Within SCAN, Lu₃O₄I in P4/mmm, no. 123 is found to have a mean atomic volume of 16.9 A^3/atom.

FePt₁₂In₃ intermetallic in P4/mmm, no. 123 was studied in MACE-MPA-0 (machine-learned potential), where its mean atomic volume equals 16.2 A^3/atom.

Ir5Pt in P4/mmm was studied in r2SCAN, where its a-axis length equals 2.730 angstrom, its cell length c equals 11.65 angstrom, its theoretical density equals 22.11 g/cm^3 and its avg. NN distance rNN equals 2.703 angstrom.

the zirconium molybdenum carbide Zr₃MoC₄ in I4/mmm, no. 139 (cell parameters taken from Ti₃MoC₄) was studied in PBEsol, where its computed energy band gap equals 0.00 eV.

Within optB86b-vdW, Y3AlO6 in Cmc21 (at 9 GPa) is found to have a computed energy band gap of 4.66 eV.

Within PET-OMAD-S (machine-learned potential), CuAsN2 in I-42d (remark: without LO-TO splitting) is found to have a highest optical phonon frequency at Γ of 694 1/cm.

TaAu5 in P4/mmm (-1.5% uniaxial strain along [100]) was studied in PET-OMat-S (machine-learned potential), where its total energy per atom referenced to zero strain equals 1.019 meV/atom and its uniaxial stress (tension positive) equals -1.307 GPa.

Within HSE12s, the sodium lithium selenide Na₃LiSe₄ in Amm2, no. 38 is found to have a computed smallest direct gap of 2.410 eV.

C₆Cl₆ (hexachlorobenzene) in P2₁/c, no. 14 was studied in PET-MAD-S 1.6+D3(BJ) (machine-learned potential), where its Hill-averaged shear modulus GH equals 4.69 GPa, its modulus of elasticity (Hill average) equals 12.32 GPa and its VRH Poisson's ratio equals 0.314.

AgSi₂Sb₂As in Cc, no. 9 was studied in vdW-DF3-opt2, where its density of states within about 0.4 eV of the Fermi energy equals 0.222 states/eV per atom.

Within PET-OMat-S (machine-learned potential), the potassium osmium oxide KOsO₃ in Pm3̄m, no. 221 is found to have a Hill-averaged shear modulus GH of 94.51 GPa, a modulus of elasticity (Hill average) of 241.7 GPa, an elastic constant C11 of 330.9 GPa, an elastic constant C12 of 107.5 GPa, an elastic constant C44 of 84.53 GPa and a VRH Poisson's ratio of 0.279.

Within BEEF-vdW, Zr2SiC in P63/mmc is found to have a density of states within about 0.2 eV of the Fermi energy of 0.372 states/eV per atom.